Computed values

With PBEsol on rescaled r²SCAN geometries, we obtain for (001) cleavage with Pd replacing Mo atoms at the fracture plane in MoSi2 (molybdenum disilicide) [I4/mmm] (C11b structure, Pd sheet of 2.44 nm⁻² or 1 per 4 primitive surface cells, uncharged cell, fracture plane between atomic layers spaced 1.33 Å, Si outermost on each face) (remark: not checked against measurements) a W_sep(with Pd) − W_sep(pure) per Pd atom for rigid cleavage of -1.80 eV, an ideal cleavage strength (rigid separation, estimated at the opening where the r2SCAN stress peaks) of 32.0 GPa and a relative change in cohesive strength vs. the pure crystal (estimated at the r2SCAN peak-stress separation) of -10.8 %.